Computed values

We ran HSE12s on Sr₂Al₃Zn (space group #166) and found that its DOS near EF (about ±0.2 eV) is 0.490 states/eV per atom.
We ran HISS on Fe₂CoGe (space group #123) (under biaxial strain of +0.5% in the (100) plane) and found that its DOS near EF (about ±0.2 eV) is 0.302 states/eV per atom, its spin polarization P close to the Fermi level is -24.61 %, its maximum spin magnetic moment on a single atom is 3.280 Bohr magnetons, its total energy per atom referenced to zero strain is 0.109 meV atom⁻¹ and its half-trace of the in-plane stress tensor (compression negative) is 0.740 GPa.
When PtS (space group #160) is calculated with r²SCAN, the DOS near EF (about ±0.2 eV) is 0.365 states/eV per atom.
When Mn₂CoIn (space group #216) (under biaxial strain of -1% in the (111) plane) is calculated with PBEsol (remark: not the ground state), the DOS near EF (about ±0.2 eV) is 0.979 states/eV per atom, the Fermi velocity averaged over the Fermi surface is 2.440 10⁵ m/s, the spin polarization P close to the Fermi level is -43.55 %, the maximum spin magnetic moment on a single atom is 3.310 Bohr magnetons, the total energy per atom referenced to zero strain is 2.365 meV atom⁻¹ and the half-trace of the in-plane stress tensor (compression negative) is -2.459 GPa.
We ran WC on PtNiGeSi (space group Pmm2) and found that its DOS near EF (about ±0.2 eV) is 0.250 states/eV per atom and its Fermi velocity averaged over the Fermi surface is 6.020 10⁵ m/s.
When ZrHf₂C₂ (space group #71) is calculated with HSE06, the DOS near EF (about ±0.2 eV) is 0.375 states/eV per atom.
When Zr4AlSn (space group I422) is calculated with LDA, the DOS near EF (about ±0.2 eV) is 0.800 states/eV per atom.
We ran HSE06 on D03 Mg₃Y (space group #225) (remark: doubtful: the k-mesh, or the interpolation on it, may be too coarse) and found that its DOS near EF (about ±0.2 eV) is 0.374 states/eV per atom and its Fermi velocity averaged over the Fermi surface is 7.898 10⁵ m/s.
We ran rev-vdW-DF2 on MgTaRu₂ (space group #225) and found that its DOS near EF (about ±0.2 eV) is 0.749 states/eV per atom and its Fermi velocity averaged over the Fermi surface is 4.082 10⁵ m/s.
When LaTiNiAs₂ (space group #119) (in the unit cell of SrTiNiAs₂) is calculated with PBEsol, the DOS near EF (about ±0.2 eV) is 0.988 states/eV per atom, the directionally averaged bare plasma frequency is 2.494 eV, the free-carrier plasma energy in the ab plane is 2.591 eV, the unscreened plasma frequency along c is 2.288 eV, the direction-averaged ρλ is 17.29 10⁻¹⁶ Ω m² and the basal-plane ρλ is 16.27 10⁻¹⁶ Ω m².
We ran HSE06 on ScNbC₂ (space group #166) and found that its DOS near EF (about ±0.2 eV) is 0.106 states/eV per atom.
When Cd₄SSeTe₂ (space group #166) (P = 1.5 GPa) is calculated with PBEsol, the DOS near EF (about ±0.2 eV) is 0.278 states/eV per atom.
We ran PBEsol on Ti₆PdSn (space group #200) (remark: doubtful: the average over energy may be far from the value at the Fermi level itself, and can even change the other way) and found that its DOS near EF (about ±0.2 eV) is 1.139 states/eV per atom.
We ran rSCAN on Ta₂TiWC₂ (space group #156) and found that its DOS near EF (about ±0.2 eV) is 0.210 states/eV per atom.
When SbTe5 (space group P2/m) (+2% biaxial strain in the (001) plane) is calculated with OFR2, the DOS near EF (about ±0.2 eV) is 0.464 states/eV per atom, the total energy per atom referenced to zero strain is 2.850 meV atom⁻¹ and the half-trace of the in-plane stress tensor (compression negative) is 0.756 GPa.
When NbRh (space group #123) is calculated with LDA, the DOS near EF (about ±0.2 eV) is 0.797 states/eV per atom and the Fermi velocity averaged over the Fermi surface is 6.252 10⁵ m/s.